DFT results

[SevenNet-0+D3(BJ) (machine-learned potential)] Sb2SSeI2 in Pmn21, neutral S-on-Sb antisite (3-fold site), 24-atom cell, from the pure elements: formation energy E_f = 1.5 eV
[PET-OMat-S+D3(BJ) (machine-learned potential)] zinc-blende GaP in F-43m, neutral P-on-Ga antisite, 32-atom cell, Ga-rich: formation energy E_f = 3.4 eV
[DFT (PBEsol)] rock-salt GaN, neutral N vacancy, 32-atom cell, Ga-rich (remark: doubtful: it includes the strain energy of another functional's geometry): formation energy E_f = 1.8 eV
[PET-MAD-S 1.6 (machine-learned potential)] B2 RuAl, neutral Al vacancy, 32-atom cell, Ru-rich: formation energy E_f = 3.3 eV
[DFT (PBE)] Y2Ti2GeSi in P4mm, no. 99, neutral Ti-on-Y antisite defect (next to 1 Ge, 4 Si and 4 Ti), 24-atom cell, from the pure elements (remark: doubtful: it includes the strain energy of another functional's geometry): formation energy E_f = 0.3 eV
[r2SCAN meta-GGA] ZrMo2 in I4_1/amd, no. 141, neutral Mo vacancy, under -0.8% of biaxial strain in the (001) plane, 24-atom cell, Mo-rich: formation energy E_f = 3.4 eV
[MACE-MPA-0 (machine-learned potential)] Ge2SiN4 in I-42d, no. 122, neutral Li interstitial, 28-atom cell, from the pure elements: formation energy E_f = 1.0 eV
[vdW-DF-C09] Sr3VRuO7 in I4mm, no. 107, neutral interstitial vanadium, 24-atom cell, from the pure elements (remark: doubtful: it includes the strain energy of another functional's geometry): formation energy E_f = 4.0 eV
[MACE-MPA-0 (machine-learned potential)] ZrTi3O8 in P2, neutral O vacancy (site 1 of 4), 24-atom cell, from the pure elements: formation energy E_f = 5.3 eV
[RPBE] Sc2AlN3 in Immm, no. 71, neutral N vacancy (site 1 of 2), 30-atom cell, from the pure elements (remark: doubtful: it includes the strain energy of another functional's geometry): formation energy E_f = 2.8 eV
[DFT-LDA] ordered In0.5Ga0.5N in R3m, no. 160, neutral Ga vacancy, 28-atom cell, from the pure elements (remark: doubtful: it includes the strain energy of another functional's geometry): formation energy E_f = 7.3 eV
[r2SCAN meta-GGA] Lu3ScS4 in Pm-3m, no. 221, neutral Sc vacancy, 32-atom cell, from the pure elements (remark: doubtful): formation energy E_f = 0.2 eV
[MACE-MPA-0 (machine-learned potential)] rock-salt SnTe, neutral Te vacancy, 32-atom cell, Sn-rich: formation energy E_f = 1.1 eV
[DFT-LDA] CrSiTe3 in R-3, no. 148, neutral C interstitial, 30-atom cell, from the pure elements (remark: doubtful: it includes the strain energy of another functional's geometry): formation energy E_f = 2.8 eV
[WC] FeSi-type PtAl, neutral Al vacancy, 32-atom cell, Pt-rich (remark: doubtful: it includes the strain energy of another functional's geometry): formation energy E_f = 1.4 eV
[DFT (PBEsol)] ordered Sn1.5Ge1.5N4 in Pm, no. 6, neutral Ge vacancy (site 1 of 3), 28-atom cell, from the pure elements: formation energy E_f = 8.9 eV
[DFT-LDA] zinc-blende BAs, neutral As vacancy, 32-atom cell, As-rich (remark: doubtful: it includes the strain energy of another functional's geometry): formation energy E_f = 6.0 eV
[MACE-MPA-0+D3(BJ) (machine-learned potential)] LaYAl2O6 in R32, neutral Al vacancy, 40-atom cell, from the pure elements: formation energy E_f = 11.7 eV
[DFT (PBE)] MgRuSn4 in I4/mcm, no. 140, neutral interstitial Mg, 24-atom cell, from the pure elements: formation energy E_f = 2.3 eV
[DFT (PBEsol)] Au2Na in Fd-3m, no. 227, neutral Au vacancy, 24-atom cell, Na-rich: formation energy E_f = 0.6 eV
[DFT (PBEsol)] HfZrTiN3 in P3m1, neutral N vacancy (next to 3 Hf and 3 Ti), 24-atom cell, from the pure elements: formation energy E_f = 3.3 eV
[DFT (PBE)] WSe2 in P6_3/mmc, no. 194, neutral W vacancy, under -3% of biaxial strain in the (0001) plane, 24-atom cell, Se-rich (remark: doubtful: it includes the strain energy of another functional's geometry): formation energy E_f = 2.9 eV
[DFT (PBE)] ZnO in F-43m, no. 216, neutral O vacancy, 32-atom cell, Zn-rich: formation energy E_f = 0.8 eV
[r2SCAN+D3(BJ)] ordered GaSe0.75S0.25 in P3m1, no. 156, neutral Ga vacancy (site 1 of 8), 48-atom cell, from the pure elements: formation energy E_f = 2.7 eV
[DFT (PBEsol)] GeSi2N4 in I-42d, no. 122, neutral Si vacancy, 28-atom cell, from the pure elements (remark: doubtful: it includes the strain energy of another functional's geometry): formation energy E_f = 10.9 eV
[DFT (PBEsol)] chalcopyrite CuGaSe2, neutral Cu vacancy, 32-atom cell, from the pure elements: formation energy E_f = 0.4 eV
[DFT (PBE)] Zr2CN in P-3m1, no. 164, neutral C vacancy (site 1 of 2), 36-atom cell, from the pure elements: formation energy E_f = 1.3 eV
[r2SCAN+D3(BJ)] ordered Ga0.2Al0.8Sb in Cm, no. 8, neutral Sb vacancy (next to 3 Al and 1 Ga), 50-atom cell, from the pure elements (remark: doubtful: it includes the strain energy of another functional's geometry): formation energy E_f = 4.1 eV
[PW91] Ga5AlN6 in P3m1, no. 156, neutral Cu interstitial, 48-atom cell, from the pure elements (remark: doubtful: it includes the strain energy of another functional's geometry): formation energy E_f = 6.5 eV
[DFT (PBEsol)] Ba3CdF8 in Pm, no. 6, neutral F vacancy (site 6 of 8), 24-atom cell, from the pure elements: formation energy E_f = 5.6 eV
[rev-vdW-DF2] VTa2NbC4 in Pmm2, no. 25, neutral Nb-on-C antisite defect (site 4 of 4), 32-atom cell, from the pure elements (remark: doubtful: it includes the strain energy of another functional's geometry): formation energy E_f = 4.8 eV
[vdW-DF] Hf2SSeTe2 in P3m1, no. 156, neutral Hf vacancy (3-fold site), 24-atom cell, from the pure elements (remark: doubtful: it includes the strain energy of another functional's geometry): formation energy E_f = 4.3 eV